Calculated properties

C₂₈H₃₂N₆ (space group P-1) by r2SCAN+rVV10 shifted to the HSE06 gap -> onset of direct absorption at 1 per μm 4.52 eV, computed onset above band gap 0.02 eV, onset of direct absorption at 10 per μm 5.51 eV, direct absorption at 589 nm 0.00 per μm, efficiency of an ideal solar cell 0.5 μm thick by direct absorption 0.0 %
La₂Pd₄Zn₃Ga (space group P-4m2) by DFT (r2SCAN) -> bulk modulus 100 GPa
TiTa₃Ir₄ (space group P4/mmm), 193Ir Mössbauer spectrum by DFT (r2SCAN) -> mean isomer shift against Ir metal 1.01 mm/s
C₁₃H₁₁BrN₂O₃S (space group P2₁) by r2SCAN+rVV10 -> electron density of states mass 9.9 m_e, effective density of conduction states at 300 K 7.8e+20 per cm³, distance to the next conduction band 0.00 eV, hole mass 3.1 m_e, hole density of states mass 7.3 m_e, effective density of valence states at 300 K 4.9e+20 per cm³